Calculations on ordered Ge$_{0.5}$Si$_{2.5}$N$_{4}$ in R$\bar{3}$m with PBEsol yield a static dielectric constant of 13. With PBEsol, we obtain for F$_{2}$HfN$_{2}$Sn in P$\bar{4}$m2 a static dielectric constant of 33. Calculations on AlAs$_{3}$Ga$_{2}$ in Imm2 (under uniaxial strain of -0.8% in the [010] direction) with PBE (remark: doubtful) yield a static dielectric constant of 15. Calculations on Al$_{2}$O$_{3}$ in R3m with PBEsol yield a static dielectric constant of 13. In experiments on Al2O3 (R-3c), the static permittivity is 10 (substrate, at 10 GHz). Calculations on alpha-KHF2 in I4/mcm (+1.5% uniaxial strain along [110], other dimensions held) with PBEsol yield a static dielectric constant of 6. With PBEsol, we obtain for ordered Sn$_{0.5}$Si$_{0.5}$O$_{2}$ in F$\bar{4}$3m a static dielectric constant of 4. With PBE, we obtain for tetragonal O$_{3}$PbTi in P4mm (+0.5% isotropic strain within the (001) plane) a static dielectric constant of 35. In the lab, unstrained O3PbTi (P4mm) shows a static permittivity of 200 (ceramic, approximate). Calculations on FH$_{2}$La in P6/mmm with PBEsol yield a static dielectric constant of 15.